First-principles data

Formula	Symmetry	Functional	r²SCAN bandgap excluding SOC [eV]
C8H8Cl2N4	P-1	r2SCAN	3.36
C16H20O2S	P-1	r2SCAN	3.88